First-principles data

In dangling-bond defect (two In–As back bonds, one In–O) in the interfacial region of Al2O3 on In-terminated InAs(001), 0.5 Å into the InAs from interface 2, the lower cation-terminated (001) face of InAs against Al2O3 by DFT-HSE06 (remark: one site in one model; one charge is only metastable; a nearby site is lower; a lower state of another sort isn't counted; this method failed its lab check on Si and SiC) -> vertical charge transition level above the InAs VBM (charge 0 → +1) 0.57 eV, reorganisation energy released in charge state +1 after vertical charge transition from 0 0.50 eV, ΔQ (+1/0) 7.5 amu^½ Å